CoBe3 (Fm-3m) by DFT-r2SCAN → ΔHf -0.1 eV/atom
K2Co3O5 (Pmmn) by r2SCAN+U → ΔHf -1.3 eV/atom
tungsten trioxide (WO3) (P21/m) by r2SCAN+D4 → layer exfoliation energy 21.2 meV/Å²
TaMoO4 (I41md) by r2SCAN+U → volume per atom 12 Å³ per atom
LiSr2Ir3 (R-3m), non-spin-polarized by DFT-r2SCAN → volume per atom 19 Å³ per atom
TlVBr3 (P63/mmc) by r2SCAN+U → volume per atom 30 Å³ per atom
Mo3O5F (Pmn21) by DFT-PBE → volume per atom 11 Å³ per atom
sodium manganese trifluoride (NaMnF3) (Pnma) by r2SCAN+U → bulk modulus B0 67 GPa